DFT results

Cd2Hg2SSe3 (P3m1)
functional: Stillinger-Weber (force field)
volume: 27 Å³ per atom

ZnCuIr₂ (#99)
functional: optB88-vdW
volume: 14 Å³ per atom